Simulation summary

hcp Pb(0001) surface (P6₃/mmc, no. 194), 17.5 Å film by GGA-PBEsol → specific surface energy 0.36 J m⁻²; vs observed: Pb (fcc, Fm-3m): mean surface energy = 0.56 J/m²